| crystal | space group | case | lab value | functional | remark | result |
|---|---|---|---|---|---|---|
| TaAuAl | P6₃/mmc | - | - | DFT-PBEsol | - | atomic volume 16 Å3/atom |
| CuSnF₆ | P1̄ | -4.5% axial strain in the [010] direction | - | DFT-HSE06 | - | wavenumber of the lowest-lying optical phonon at the Brillouin zone centre (negative if imaginary) 93.98 cm⁻¹ |
| MgPbSn₂Te₄ | P2/m | (001)-plane biaxial strain: +1.5% | - | DFT-PBEsol | - | strain energy per atom 2.470 meV atom⁻¹; mean in-plane normal stress in the tension-positive convention 0.859 GPa |
| L12 Ni₃Si | - | +1% axial strain in the [110] direction | - | DFT-PBEsol | - | wavenumber of the lowest-lying optical phonon at the Brillouin zone centre (negative if imaginary) 203.1 cm⁻¹ |
| SrCaLa2Pt | P4/mmm | - | - | DFT-HSE06 | - | theoretical bandgap 0.0 eV |
| TiZn₂Sb | P4/mmm | - | - | DFT-HSE06 | - | theoretical bandgap 0.0 eV |
| Ga₄BAs₅ | I4̄m2 | cell parameters taken from Ga₄BP₅ | - | DFT-PBEsol | without LO-TO splitting | highest-frequency Γ mode without LO–TO splitting 625 cm⁻¹ |
| BaSrN₂Cl | P1̄ | - | - | DFT-PBEsol | - | atomic volume 21 Å3/atom |
| ScCu3Ga2O6 | P-3m1 | on the lattice of ScCu3In2O6 | - | DFT-r2SCAN | - | theoretical minimum direct band gap 1.122 eV |
| SrAg2AlGe | Imm2 | - | - | optB88-vdW | - | density of states within about 0.2 eV of the Fermi energy 0.396 states/eV per atom |
| Ti₃MoRu₄ | P4/mmm | - | - | EV93 | - | density of states within about 0.2 eV of the Fermi energy 0.548 states/eV per atom |
| MnGa₂Al₆ | P6̄2m | - | - | DFT-HSE06 | without LO-TO splitting | highest-frequency Γ mode without LO–TO splitting 339 cm⁻¹ |
| CdSiO₃ | Ibam | cell parameters taken from ZnSiO₃ | unstrained CdSiO3 (orthorhombic): refractive index 1.739 (at 589 nm) | DFT-r2SCAN | - | wavenumber of the lowest-lying optical phonon at the Brillouin zone centre (negative if imaginary) -54.55 cm⁻¹; mean high-frequency relative permittivity 2.959; directionally averaged long-wavelength refractive index 1.720 |
| LiInO2 | R-3m | - | - | r2SCAN+rVV10 | doubtful | harmonic mean of the directional hole effective masses 1.152 m_0 |
| C₃S₂ | Cmce | pressurized to 2 GPa | - | HSE06+D3 | - | unit cell dimension a 5.936 Å; unit-cell parameter b 5.027 Å; unit cell dimension c 12.60 Å; ρ 1.769 g/cc; mean nearest-neighbor separation 1.378 Å; minimum distance from S to its nearest neighbors 1.540 Å |
| NbFeIr₆ | P6̄m2 | - | - | DFT (LDA) | not the ground state | theoretical bandgap 0.0 eV |